Computed values

isolated Ru adatom on Cu(100) with 25% Al in the top layer by transition-state theory on r2SCAN+rVV10 (remark: not checked against measurements; the added element's arrangement is assumed; the prefactor is assumed, and may be tenfold off) → per-path rate constant for adatom exchange with a surface atom at 25 °C 0.00023 s⁻¹, per-path rate constant for adatom exchange with a surface atom at 100 °C 0.41 s⁻¹, per-path rate constant for adatom exchange with a surface atom at 250 °C 2100 s⁻¹, per-path rate constant for adatom exchange with a surface atom at 400 °C 230000 s⁻¹